First-principles data

compound, space group, system, theory, result, expt.
C3 Ge2 Si5, "I-4m2, No. 119", -, GFN1-xTB (tight binding), average DOS within approximately ±0.2 eV of the Fermi level 0.101 states/eV per atom, -
RbCuAlN₂ (rubidium copper aluminum nitride), "P-4m2, No. 115", -1% equibiaxial strain in (001), AM05, average DOS within approximately ±0.2 eV of the Fermi level 0.559 states/eV per atom; DOS spin polarization near EF 22.09 %; largest single-site spin moment (m_max) 0.244 Bohr magnetons, -
S1 Se1 Zr1, "R3m, No. 160", at the lattice parameters of MoSSe, TPSS, average DOS within approximately ±0.2 eV of the Fermi level 0.725 states/eV per atom; ⟨vF⟩ 2.568 10⁵ m/s, -
Pd5TlAs, P4/mmm, -, DFT (PBE), average DOS within approximately ±0.2 eV of the Fermi level 0.161 states/eV per atom, -
tetragonal perovskite SrRuO₃, "I4/mcm, No. 140", "under biaxial strain of +2.25% in the (001) plane, other dimensions fixed", PW91, average DOS within approximately ±0.2 eV of the Fermi level 0.516 states/eV per atom; DOS spin polarization near EF -26.52 %; largest single-site spin moment (m_max) 1.122 Bohr magnetons, "unstrained SrRuO3 (perovskite, Pnma): ordered moment 1.4 μB (for Ru, neutron diffraction)"
C2 Ge1 Mn6 Sn1, "P4/mmm, No. 123", "+3% uniaxial deformation along [001], cell otherwise fixed", DFT (PBE), average DOS within approximately ±0.2 eV of the Fermi level 0.774 states/eV per atom; DOS spin polarization near EF -46.52 %; largest single-site spin moment (m_max) 2.225 Bohr magnetons; E_strained − E_unstrained 8.823 meV atom⁻¹; uniaxial tensile stress (negative in compression) 6.207 GPa, -
La₂PdAuSi₄ (lanthanum palladium gold silicide), "Amm2, No. 38", at the lattice parameters of La₂PdCoSi₄, DFT (PBEsol), average DOS within approximately ±0.2 eV of the Fermi level 0.503 states/eV per atom, -
B2 ScAl, -, -2.4% equibiaxial strain in (001), DFT (PBE), average DOS within approximately ±0.2 eV of the Fermi level 0.436 states/eV per atom; ⟨vF⟩ 4.433 10⁵ m/s; E_strained − E_unstrained 3.636 meV atom⁻¹; average in-plane stress (tensile positive) -1.023 GPa, -